When AlIn$_2$MgSr (I$\bar{4}$m2, tetragonal) is calculated with GGA-PBEsol, the DOS near E$_F$ (about ±0.4 eV) is 0.281 states/eV per atom.